DFT results

r2SCAN + spin-orbit coupling run on C11H9ClN2O4 in P-1, No. 2 finished: bandgap (r2SCAN, SOC included) = 1.43 eV
r²SCAN run on BaPd3Au2 in P6/mmm, No. 191 finished: ΔEf = -0.53 eV per atom
r²SCAN run on CaYb2O4 in Pnma, No. 62 finished: hydrostatic pressure coefficient of the energy gap = -7.4 meV/GPa, calculated V(dE_g/dV) = 0.84 eV, calculated direct-gap volume deformation potential aV = 0.46 eV, logarithmic volume derivative of the magnetic moment = 0.00, hydrostatic bulk modulus = 115 GPa
r²SCAN run on Sr2CuZn4Ge3 in P-4m2 finished: Young's modulus = 80.5 GPa, Poisson coefficient = 0.30, density = 6.11 g/cm³, hydrostatic bulk modulus = 67.0 GPa, Pugh's ratio B/G = 2.17, longitudinal acoustic velocity = 4.21 km/s